1. Ti2VGeB4 in P3m1: r2SCAN density 5.40 g/cm³, energy above competing phases 58 meV/atom, cohesive energy 6.22 eV/atom, states at Fermi level 0.37 per eV per atom
2. chlorargyrite (AgCl): r2SCAN density 5.58 g/cm³, cohesive energy 2.73 eV/atom [expt.: density = 5.6 g/cm³ (cerargyrite), cohesive energy = 127 kcal/mol, or 2.75 eV per atom]
3. magnesium indium selenide (Mg2In2Se5) in C2: r²SCAN+rVV10 density 4.46 g/cm³, energy above competing phases 34 meV/atom, cohesive energy 3.50 eV/atom
4. lutetium rhodium oxide (Lu2Rh2O7) in Fd-3m: r2SCAN density 8.83 g/cm³, energy above competing phases -14 meV/atom, cohesive energy 5.87 eV/atom, states at Fermi level 0.25 per eV per atom
5. BiSiS3 in P21/c: r²SCAN+rVV10 density 4.82 g/cm³, energy above competing phases 39 meV/atom
6. RbZnSb in C2/m: r²SCAN+rVV10 density 4.46 g/cm³, cohesive energy 2.20 eV/atom
7. La-Cu-Ga compound LaCuGa3 in I4mm: r2SCAN density 7.17 g/cm³, energy above competing phases -44 meV/atom, cohesive energy 3.88 eV/atom, states at Fermi level 0.31 per eV per atom
8. Mn2FeO6 in P42/mnm: r²SCAN+U density 5.09 g/cm³, energy above competing phases 82 meV/atom